Computed values

1. Zr₂Ir (I4/mcm, tetragonal): r2SCAN total magnetic moment per atom 0.0 μB/atom
2. P₄O₃S₆ (P2₁/m, monoclinic): r²SCAN+rVV10 total magnetic moment per atom 0.0 μB/atom